4H-SiC, Rh dopant on a C site, 4H phase, carbon k position, q = +1, 1×10²⁶ defects/m³, no scattering by free electrons or holes; HSE06 (partly with r2SCAN force constants) + T-matrix and Boltzmann transport (remark: the same calculation in r2SCAN missed its lab check on dopants that give free carriers; the defect's scattering is probably a little low; from a small supercell, whose images affect the defect strongly); in-plane (⊥ c) lattice thermal conductivity at 300 K 150 W/m·K; phonon thermal conductivity parallel to the c-axis at T = 300 K 132 W/m·K